DFT results

CdZnSeTe (space group Pmm2, #25) (under biaxial strain of -2.4% in the (100) plane) was studied in r2SCAN, where its calculated smallest direct gap equals 1.194 eV. Hg3S2Se (space group P-3m1, #164) (keeping the Pb3S2Se lattice) was studied in WC, where its calculated band gap equals 0.00 eV. WMo3SeTe7 (space group Pm, #6) (uniaxial strain ∥ [100]: +1%) was studied in PBEsol, where its density of states within about 0.4 eV of the Fermi level equals 0.363 states/eV per atom. Within rSCAN, SnGeS2 (space group P4/mmm) is found to have a formation energy of -0.24 eV per atom. Within PBE, Sn3Bi2 (space group Pn-3m, #224) (remark: doubtful: the k-mesh, or the interpolation on it, may be too coarse) is found to have a density of states within about 0.2 eV of the Fermi level of 0.325 states/eV per atom. Within PBEsol, AgCu2Sn (space group Pmn2_1, #31) is found to have a density of states within about 0.2 eV of the Fermi level of 0.286 states/eV per atom. Within PBEsol, In2GaP2Sb (space group P3m1, #156) (remark: without LO-TO splitting) is found to have a highest zone-center phonon frequency of 342 cm⁻¹. HfZrO4 (space group P-4m2) was studied in GW (G0W0 from LDA), where its calculated smallest direct gap equals 6.266 eV. SnZn3O4 (space group Imm2, #44) was studied in PBEsol, where its density equals 5.935 g/cm³, its mean distance to the nearest neighbour equals 1.973 Å, its lattice constant a equals 3.739 Å, its lattice constant b equals 7.767 Å, its lattice constant c equals 7.300 Å and its mean distance from the Sn site to its 5 nearest neighbours equals 2.281 Å. Within r2SCAN, TiV2RuO6 (space group R3) is found to have a net magnetic moment of 0.40 μB per atom. Na4TeO5 (space group P-1) (-3.6% biaxial strain in the (100) plane, other dimensions held) was studied in PBE (remark: doubtful), where its hole mass (harmonic mean over directions) equals 7.672 m_e and its energy relative to the unstrained cell equals 17.07 meV/atom. Zr5Co3B (space group P63/mcm) was studied in PBE, where its formation energy equals -0.26 eV per atom. Within r2SCAN, TlAuAs2 (space group P4/mmm) is found to have a calculated band gap of 0.00 eV. Ba2RuNbO6 (space group P4/mmm, #123) (uniaxial strain ∥ [110]: +3%) was studied in PBEsol, where its net magnetic moment equals 0.10 μB per atom. Ba2RuTaO6 (space group P4/mmm, #123) was studied in revPBE, where its net magnetic moment equals 0.10 μB per atom. Within PBEsol, Cd5ZnS6 (space group R3, #146) is found to have a density of 4.771 g/cm³, a mean distance to the nearest neighbour of 2.439 Å, a lattice constant a of 7.048 Å, a lattice constant c of 19.90 Å and a mean distance from the S site to its 4 nearest neighbours of 2.493 Å. hafnium(IV) selenide (space group P2_1/c, #14) was studied in r2SCAN (remark: without LO-TO splitting), where its highest zone-center phonon frequency equals 245 cm⁻¹. Within SevenNet-l3i5 (machine-learned potential), BaPbZr2O6 (space group Pmm2, #25) is found to have a shear modulus (Hill average) of 62.07 GPa, a Young's modulus (Hill average) of 159.8 GPa, a Poisson's ratio (Hill average) of 0.287, a longitudinal speed of sound in a polycrystal of 5.554 km/s, a transverse speed of sound in a polycrystal of 3.037 km/s and an elastic Debye temperature of 405.5 K. β-B2HfO5 ([001]–[010] shear strain: +2.25%) was studied in PBE, where its mean electron effective mass equals 2.07 electron masses. Within MACE-MPA-0 (machine-learned potential), Sc4YN5 (space group R-3m, #166) (remark: without LO-TO splitting) is found to have a highest zone-center phonon frequency of 628 cm⁻¹. Within PBEsol, Ga2Al2P3As (space group Amm2, #38) is found to have a volume of 20.9 Å³ per atom. AgAu5AlSn (space group R3m) was studied in r2SCAN (remark: doubtful: it includes the strain energy of another functional's geometry), where its formation energy equals -0.04 eV per atom. Within PBE, Mn4Co4PbSi3 (space group Pm, #6) is found to have a largest spin moment on one atom of 3.100 μB. Al4P2AsSb (space group P-42m, #111) was studied in SevenNet-0 (machine-learned potential), where its volume equals 23.3 Å³ per atom.